Calculated properties

formula; symmetry; case; functional; volume [Å³ per atom]
CuAgAl₂C₂O₂Cl₈; P1; +1.5% uniaxial strain along [010]; r²SCAN+D3(BJ); 24